Calculated properties

* orthorhombic YF3, (001) surface, 2 F termination above F: r2SCAN surface energy σ 0.9 J/m^2
* SrB2S4 (space group P21/c), (001) surface, ending in Sr over BS: r2SCAN surface energy σ 0.4 J/m^2
* ZrTe (space group P-6m2), (0001) surface, ending in half a plane of Te over Zr: r2SCAN surface energy σ 1.4 J/m^2
* Ta6Mo5Mn (space group Immm), (001) surface, ending in Ta2Mo2 over Ta2MoMn: r2SCAN surface energy σ 3.0 J/m^2
* orthorhombic Hg3CdTe4 (space group Pmn21, No. 31), (110) surface, HgTe termination above HgTe, HgTe and CdTe: r²SCAN+rVV10 surface energy σ 0.2 J/m^2
* orthorhombic TaRuP (space group Pnma, No. 62), (210) surface, P termination above Ta: r2SCAN surface energy σ 2.1 J/m^2
* orthorhombic CsSmMnSe3 (space group Cmcm, No. 63), (010) surface, Cs termination above 2 Se: r²SCAN+rVV10 surface energy σ 0.4 J/m^2
* tetragonal YbSe2 (space group P4/nmm, No. 129), (001) surface, Se termination above Yb: r2SCAN surface energy σ 0.5 J/m^2
* monoclinic Cd3Se2S (space group Cc, No. 9), (010) surface, Cd2SeS termination above Cd2Se2: r²SCAN+rVV10 surface energy σ 0.5 J/m^2
* monoclinic Y2BiGaS6 (space group P21/m, No. 11), (100) surface, Bi termination above a half layer of S and S: r²SCAN+rVV10 surface energy σ 0.5 J/m^2
* tetragonal KNa2BN2 (space group I4/mmm, No. 139), (110) surface, a half layer of Na termination above KBN2: r2SCAN surface energy σ 0.7 J/m^2
* bcc Hf, (100) surface, Hf termination above Hf: r2SCAN surface energy σ 1.6 J/m^2